KSnH (Ama2) by AM05 -> formation energy from the elements -0.16 eV/atom
K$_{2}$RbTeF (P4/mmm) by SevenNet-0 (machine-learned potential) -> formation energy from the elements -1.69 eV/atom
Sr$_{4}$Ba$_{3}$O$_{7}$ (Immm) by PBEsol -> formation energy from the elements -2.69 eV/atom
WRe2S5Te (Cm) by r²SCAN+D3(BJ) -> formation energy from the elements -0.51 eV/atom